1. YNi4Al in Cmmm, neutral Al on the Y site, 36-atom simulation cell: DFT (r2SCAN) mean outward shift of the defect site's first shell of neighbours -0.063 Å, largest shift of a host atom 0.251 Å
2. YAgSnTe3 (100) in P2_1/m, film thickness 8.5 Å: DFT (PBEsol) surface energy 0.45 J/m²